a shorted capacitor of polar (Pca21) ZrO2 (001) between Ti-ended TiN(111) electrodes, 8 cation planes thick, rock-salt TiN strained to fit the film, abrupt single-domain model, polarization counted from cubic fluorite, with 1 O removed for each outermost cation at its top interface, polarized away from the top interface by r2SCAN+rVV10 (remark: not checked against measurements; includes any change in the interface's reconstruction) => formation energy of the O-deficient interface from the stoichiometric one, referenced to O2 at 0 K without correction 5.69 eV per O removed